Formula  Symmetry  System  Theory  Outward relaxation of surface Hf atoms relative to the slab center [Å]
Hf2Ge  I4/mcm  (100) surface, ending in Hf over Ge  r2SCAN meta-GGA  -0.19